Calculations on Ag$_3$BiSe$_4$ (space group No. 12) with RPBE (remark: relaxed again to a volume 9% larger than its try's) yield a H adsorption energy (RPBE) of -0.062 eV, a ΔE_CO* (RPBE) of 0.02 eV and a RPBE adsorption energy of H relative to that of CO of -0.08 eV. Calculations on the (100) surface plane of LiSe$_5$Sn$_4$ (space group No. 87) (slab: large) with RPBE yield a H adsorption energy (RPBE) of 0.214 eV. With RPBE, we obtain for the (21$\bar{1}$) surface plane of Bi$_2$InNa$_3$ (space group No. 14) (remark: relaxed again to a volume 10% larger than its try's) a H adsorption energy (RPBE) of 0.15 eV, a ΔE_OH* (RPBE) of -0.77 eV and a RPBE adsorption energy of H relative to that of OH of 0.92 eV. With RPBE, we obtain for the (010) surface plane of Ca$_2$Cu$_3$ (space group No. 63) (slab: large) a H adsorption energy (RPBE) of -0.28 eV, a S adsorption energy (RPBE) of -2.67 eV and a hydrogen adsorption energy minus sulfur adsorption energy calculated with the RPBE functional of 2.39 eV. Calculations on the (010) surface plane of Hg$_5$Pd$_6$Y (space group No. 65) with RPBE yield a H adsorption energy (RPBE) of 0.27 eV. With RPBE, we obtain for the (010) surface plane of Cu$_2$MgSeSiTe$_3$ (space group No. 8) a H adsorption energy (RPBE) of 0.46 eV. Calculations on Ge$_4$Y$_3$ (space group No. 63) with RPBE yield a H adsorption energy (RPBE) of -0.05 eV. Calculations on the (110) surface of RuO2 (space group P42/mnm) with RPBE yield a H adsorption energy (RPBE) of -1.01 eV, a S adsorption energy (RPBE) of 0.54 eV and a hydrogen adsorption energy minus sulfur adsorption energy calculated with the RPBE functional of -1.55 eV. Calculations on the (011) surface plane of NO$_2$Zr$_6$ (space group No. 58) with RPBE yield a H adsorption energy (RPBE) of -0.832 eV. Calculations on the (110) surface of Ta4Mo3Ir (space group Im-3m) (slab: large) with RPBE yield a H adsorption energy (RPBE) of -0.818 eV. With RPBE, we obtain for the (110) surface of Zr2BN (space group P4/mmm) (slab: large) a H adsorption energy (RPBE) of -0.54 eV. With RPBE, we obtain for the (001) surface plane of PSc$_3$Te$_3$ (space group No. 11) a H adsorption energy (RPBE) of 0.54 eV, a ΔE_OH* (RPBE) of -0.02 eV and a RPBE adsorption energy of H relative to that of OH of 0.55 eV. With RPBE, we obtain for C$_3$Ta$_4$ (space group No. 160) a H adsorption energy (RPBE) of -0.938 eV. Calculations on the (010) surface of Sr2Pd5Zn4 (space group Fmmm) with RPBE yield a H adsorption energy (RPBE) of -0.40 eV. With RPBE, we obtain for the (10$\bar{1}$4) surface plane of C$_2$HfTi (space group No. 166) a H adsorption energy (RPBE) of -0.49 eV, a N adsorption energy (RPBE) of -0.06 eV and a hydrogen adsorption energy minus nitrogen adsorption energy calculated with the RPBE functional of -0.43 eV. Calculations on the (01$\bar{1}$2) surface plane of Mg$_3$O$_6$Te (space group No. 148) with RPBE yield a H adsorption energy (RPBE) of -0.37 eV. With RPBE, we obtain for the (001) surface plane of BaIrSr (space group No. 11) a H adsorption energy (RPBE) of -0.57 eV, a ΔE_CO* (RPBE) of -0.726 eV and a RPBE adsorption energy of H relative to that of CO of 0.16 eV. Calculations on the (011) surface of Sr3Ni4Cu2P6 (space group Immm) with RPBE yield a H adsorption energy (RPBE) of 0.02 eV, a S adsorption energy (RPBE) of -1.009 eV and a hydrogen adsorption energy minus sulfur adsorption energy calculated with the RPBE functional of 1.03 eV. Calculations on the (101) surface of YNiSn (space group Pnma) with RPBE yield a H adsorption energy (RPBE) of -0.74 eV, a S adsorption energy (RPBE) of -2.517 eV and a hydrogen adsorption energy minus sulfur adsorption energy calculated with the RPBE functional of 1.77 eV. With RPBE, we obtain for the (001) surface plane of Ba$_2$O$_4$Ta (space group No. 139) a H adsorption energy (RPBE) of -0.53 eV. Calculations on the (001) surface plane of La$_3$Mg$_2$ (space group No. 139) with RPBE (remark: relaxed again to a volume 8% larger than its try's) yield a H adsorption energy (RPBE) of -0.53 eV. With RPBE, we obtain for the (103) surface plane of N$_2$ScTi$_2$ (space group No. 71) a H adsorption energy (RPBE) of -0.74 eV, a ΔE_OH* (RPBE) of -1.875 eV and a RPBE adsorption energy of H relative to that of OH of 1.14 eV. Calculations on Pt2Al (space group Pnma) with RPBE yield a H adsorption energy (RPBE) of -0.354 eV. Calculations on the (112) surface plane of AgAu$_2$Ca$_2$ (space group No. 71) with RPBE yield a H adsorption energy (RPBE) of -0.03 eV. With RPBE, we obtain for the (100) surface plane of Cd$_3$MgTe$_4$ (space group No. 215) (remark: relaxed again to a volume 9% larger than its try's) a H adsorption energy (RPBE) of 1.44 eV. Calculations on the (101) surface of BaSrSb3 (space group Pnna) with RPBE yield a H adsorption energy (RPBE) of 0.28 eV, a ΔE_NH$_2$* (RPBE) of -0.29 eV and a RPBE adsorption energy of H relative to that of NH$_2$ of 0.58 eV. Calculations on AgPt$_4$Tb (space group No. 216) with RPBE yield a H adsorption energy (RPBE) of -0.47 eV, a S adsorption energy (RPBE) of -1.474 eV and a hydrogen adsorption energy minus sulfur adsorption energy calculated with the RPBE functional of 1.00 eV. With RPBE, we obtain for Ga$_8$Mg$_3$Zn$_3$ (space group No. 71) (remark: relaxed again to a volume 9% larger than its try's) a H adsorption energy (RPBE) of 0.111 eV, a ΔE_CO* (RPBE) of -0.28 eV and a RPBE adsorption energy of H relative to that of CO of 0.39 eV. With RPBE, we obtain for the (10$\bar{1}$) surface plane of Nb$_2$STe$_2$ (space group No. 11) (slab: large) a H adsorption energy (RPBE) of 0.53 eV. With RPBE, we obtain for the (102) surface plane of GaIn$_3$Sb$_4$ (space group No. 121) (remark: relaxed again to a volume 9% larger than its try's) a H adsorption energy (RPBE) of 0.79 eV. With RPBE, we obtain for the (110) surface plane of MoPt2-type Pt$_2$W a H adsorption energy (RPBE) of -0.33 eV. With RPBE, we obtain for the (0001) surface plane of Pd$_4$W (space group No. 166) a H adsorption energy (RPBE) of -0.42 eV, a S adsorption energy (RPBE) of -1.103 eV and a hydrogen adsorption energy minus sulfur adsorption energy calculated with the RPBE functional of 0.68 eV.